Calculated properties

Ca4Pd3Ag [P4/mmm]; r2SCAN; Ca 3d PDOS at EF (states/eV/Ca atom) 0.23; Pd 4d PDOS at EF (states/eV/Pd atom) 0.085; Ag 4d PDOS at EF (states/eV/Ag atom) 0.018
La4Ni2Ga5 [P2/m]; r2SCAN; La 5d PDOS at EF (states/eV/La atom) 1.00; La 4f PDOS at EF (states/eV/La atom) 0.10; Ni 3d PDOS at EF (states/eV/Ni atom) 0.62; Ga 4s PDOS at EF (states/eV/Ga atom) 0.029; Ga 4p PDOS at EF (states/eV/Ga atom) 0.59
SrAgAs [P2_1/m]; r2SCAN; Sr 4d PDOS at EF (states/eV/Sr atom) 0.00; Ag 4d PDOS at EF (states/eV/Ag atom) 0.001; As 4s PDOS at EF (states/eV/As atom) 0.00; As 4p PDOS at EF (states/eV/As atom) 0.003
Cr3S4 [P6_3/m]; r2SCAN; Cr 3d PDOS at EF (states/eV/Cr atom) 0.74; S 3p PDOS at EF (states/eV/S atom) 0.18
V3Cr2Rh [P4/mmm]; r2SCAN; V 3d PDOS at EF (states/eV/V atom) 1.10; Cr 3d PDOS at EF (states/eV/Cr atom) 0.33; Rh 4d PDOS at EF (states/eV/Rh atom) 0.63
TiIrSi [P-62m]; r2SCAN; Ti 3d PDOS at EF (states/eV/Ti atom) 1.17; Ir 5d PDOS at EF (states/eV/Ir atom) 0.42; Si 3p PDOS at EF (states/eV/Si atom) 0.15
Mn2TiSi [P4/mmm]; r2SCAN; Mn 3d PDOS at EF (states/eV/Mn atom) 0.80; Ti 3d PDOS at EF (states/eV/Ti atom) 0.41; Si 3p PDOS at EF (states/eV/Si atom) 0.12
CsCe2Se5 [Cmcm]; r²SCAN+rVV10; Ce 5d PDOS at EF (states/eV/Ce atom) 0.023; Ce 4f PDOS at EF (states/eV/Ce atom) 3.99; Se 4p PDOS at EF (states/eV/Se atom) 0.015
Sr3Ac2N4 [C2/m]; r2SCAN; Sr 4d PDOS at EF (states/eV/Sr atom) 0.054; Ac 6d PDOS at EF (states/eV/Ac atom) 0.048; Ac 5f PDOS at EF (states/eV/Ac atom) 0.021; N 2p PDOS at EF (states/eV/N atom) 0.29
CaLaPtAg [Amm2]; r2SCAN; Ca 3d PDOS at EF (states/eV/Ca atom) 0.45; La 5d PDOS at EF (states/eV/La atom) 1.10; La 4f PDOS at EF (states/eV/La atom) 0.11; Pt 5d PDOS at EF (states/eV/Pt atom) 0.11; Ag 4d PDOS at EF (states/eV/Ag atom) 0.033
Ba4InN [Cmcm]; r²SCAN+rVV10; Ba 5d PDOS at EF (states/eV/Ba atom) 0.49; In 5s PDOS at EF (states/eV/In atom) 0.017; In 5p PDOS at EF (states/eV/In atom) 1.24; N 2p PDOS at EF (states/eV/N atom) 0.12
Cr2Pd9Sn [P4/mmm]; r2SCAN; Cr 3d PDOS at EF (states/eV/Cr atom) 1.31; Pd 4d PDOS at EF (states/eV/Pd atom) 0.82; Sn 5s PDOS at EF (states/eV/Sn atom) 0.073; Sn 5p PDOS at EF (states/eV/Sn atom) 0.22
CaPdSb2 [Cmcm]; r²SCAN+rVV10; Ca 3d PDOS at EF (states/eV/Ca atom) 0.18; Pd 4d PDOS at EF (states/eV/Pd atom) 0.27; Sb 5s PDOS at EF (states/eV/Sb atom) 0.046; Sb 5p PDOS at EF (states/eV/Sb atom) 0.37
Mg5Cu [C2/m]; r2SCAN; Cu 3d PDOS at EF (states/eV/Cu atom) 0.053
Cu6AuZn12 [R-3]; r2SCAN; Cu 3d PDOS at EF (states/eV/Cu atom) 0.059; Au 5d PDOS at EF (states/eV/Au atom) 0.050; Zn 3d PDOS at EF (states/eV/Zn atom) 0.005
Ni2In-type Zr2Al; r2SCAN; Zr 4d PDOS at EF (states/eV/Zr atom) 1.08; Al 3p PDOS at EF (states/eV/Al atom) 0.20